{"formula": "CO on (010)-oriented NiSi with a mixed Ni/Si terminating layer (crystal axes chosen so that b < a < c)", "xc": "rev-vdW-DF2", "remark": "this method missed its lab check", "adsorbate binding energy (negative = attractive) [eV]": -1.24, "formation energy referenced to gas-phase CH4, H2O and H2 [eV]": 1.52}
{"formula": "Al(CH3)ClI adsorbate on Al3Ti(110), Al-terminated", "xc": "optB88-vdW//rev-vdW-DF2", "remark": "the same calculation in rev-vdW-DF2 missed its lab check; some starts fell apart, so it may be short-lived", "adsorbate binding energy (negative = attractive) [eV]": -1.88, "formation energy (reference states: Al(s), CH4(g), HCl(g), HI(g), H2(g)) [eV]": -3.52}
{"formula": "MoF5 adsorbate on Mo5Si3(110), Si-terminated", "xc": "RPBE//rev-vdW-DF2", "remark": "the same calculation in rev-vdW-DF2 missed its lab check; some starts fell apart, so it may be short-lived", "adsorbate binding energy (negative = attractive) [eV]": -1.17, "formation energy relative to Mo(s), HF(g) and H2(g) [eV]": -1.84}
{"formula": "HF on (131)-oriented C54 TiSi2 with a mixed Si/Ti terminating layer (crystal axes chosen so that a < b < c)", "xc": "r2SCAN+rVV10//rev-vdW-DF2", "remark": "the same calculation in rev-vdW-DF2 missed its lab check", "adsorbate binding energy (negative = attractive) [eV]": -0.90}
{"formula": "NMe3 adsorbed on α-quartz SiO2(0001) with 9.7 geminal silanols per nm²", "case": "molecular adsorption, coverage 0.70 nm⁻²", "xc": "HSE06-D3//r2SCAN+rVV10", "remark": "the same calculation in r2SCAN+rVV10 missed its lab check", "electronic adsorption energy ΔE_ads, exothermic negative [eV]": -0.74}
{"formula": "β-Si3N4(0001) surface bearing 6.0 NH2 and 6.0 NH per nm², with adsorbed WCl5", "case": "molecular adsorption, coverage 0.67 nm⁻²", "xc": "RPBE-D3//r2SCAN+rVV10", "remark": "not checked against measurements", "electronic adsorption energy ΔE_ads, exothermic negative [eV]": -1.55}
{"formula": "SiHMe3 adsorbed on TiN(111), with a full layer of O in the places of the next N, and H on one O in three", "case": "coverage 1.08 per nm², intact", "xc": "vdW-DF2", "remark": "not checked against measurements; an idealized termination", "electronic adsorption energy ΔE_ads, exothermic negative [eV]": -0.47}
{"formula": "HCl adsorbed on Mo(110) precovered with 8.0 N per nm²", "case": "1.12 nm² cell", "xc": "r2SCAN+rVV10//rev-vdW-DF2", "remark": "the same calculation in rev-vdW-DF2 missed its lab check on clean surfaces; an adsorbed state may be short-lived", "adsorbate binding energy (negative = attractive) [eV]": -0.38}